{"formula": "TaVSn2S6TeSe", "sg": "P3m1", "xc": "DFT (LDA)", "magnetic moment [Bohr magnetons per atom]": 0.09}
{"formula": "NiNbSi2", "sg": "Pmmm", "xc": "revPBE", "calculated bandgap energy [eV]": 0.00}
{"formula": "trigonal ordered MoS₀.₅Se₁.₅", "sg": "P3m1", "case": "uniaxial strain ε = +1.2% along [0001]", "xc": "GFN1-xTB (tight binding)", "remark": "doubtful: it relaxed to a cell whose proportions differ from the given one's by over 8%", "cell volume per atom [Å^3/atom]": 19.8}
{"formula": "MoCo", "sg": "P-6m2", "xc": "DFT (r2SCAN)", "near-Fermi-level density of states (DOS, window half-width ≈ 0.2 eV) [states/eV per atom]": 0.991, "average electron speed at the Fermi level [10⁵ m/s]": 3.957, "near-EF spin polarization [%]": -14.04, "maximum spin magnetic moment on a single atom [μ_B]": 1.046}
{"formula": "rhombohedral ordered Ba₂PCl₀.₂Br₀.₈", "sg": "R-3m", "xc": "PET-OMat-S (machine-learned potential)", "C44 [GPa]": 13.95, "isotropic Poisson ratio (VRH)": 0.257, "longitudinal sound speed in the polycrystalline material [km/s]": 3.304, "shear sound speed (polycrystalline) [km/s]": 1.890, "Debye temperature (elastic) [K]": 185.9}
{"formula": "MoTe₂", "case": "ultrathin sheet, biaxially strained in plane by +0.5%", "xc": "DFT-PBE", "lowest zone-centre optic mode frequency (negative when imaginary) [cm⁻¹]": 113.9}
{"formula": "CaCdMo2O8", "sg": "I-4", "case": "+1% biaxial strain in the (100) plane", "xc": "DFT-PBEsol", "calculated bandgap energy [eV]": 2.59}
{"formula": "tetragonal Sr₂TiMoO₆", "sg": "I4/m", "case": "under biaxial strain of +2% in the (110) plane", "xc": "hybrid DFT (HSE06)", "maximum spin magnetic moment on a single atom [μ_B]": 0.905}
{"formula": "monoclinic ordered Hf₀.₂₅Ti₀.₇₅O₂", "sg": "Cm", "xc": "RPBE", "calculated direct gap Eg,dir [eV]": 2.636}
{"formula": "monoclinic Ag₂Cu₃PdSn₂", "sg": "Pm", "xc": "MACE-MPA-0 (machine-learned potential)", "cell volume per atom [Å^3/atom]": 16.4}
{"formula": "monoclinic Mg₂CdZn₃O₆", "sg": "Cm", "xc": "revPBE", "calculated direct gap Eg,dir [eV]": 1.310}
{"formula": "orthorhombic NbTi₃Si₄", "sg": "Pmmm", "case": "under biaxial strain of +1.5% in the (100) plane", "xc": "DFT (LDA)", "near-Fermi-level density of states (DOS, window half-width ≈ 0.2 eV) [states/eV per atom]": 0.568, "strain energy [meV per atom]": 4.440, "average in-plane stress (σxx + σyy)/2 (tensile > 0) [GPa]": 3.256}
{"formula": "monoclinic In₂GaAl₃N₆", "sg": "Cm", "case": "uniaxial strain ε = -1.2% along [100]", "xc": "DFT-PBEsol", "remark": "doubtful", "mh* (harmonic average over directions) [mₑ]": 0.654}
{"formula": "tetragonal ordered InP₀.₅As₀.₅", "sg": "P-4m2", "case": "under biaxial strain of +0.8% in the (110) plane", "xc": "DFT-PBEsol", "cell volume per atom [Å^3/atom]": 26.8}
{"formula": "BaSrZr2O6", "sg": "P4/mmm", "case": "+1% biaxial strain in the (001) plane", "xc": "HSE06@PBE", "calculated direct gap Eg,dir [eV]": 5.362}
{"formula": "SnS2", "sg": "Fd-3m", "experiment": "SnS2 (P-3m1): bulk modulus 27.9 GPa", "xc": "DFT (r2SCAN)", "bulk elastic modulus [GPa]": 46}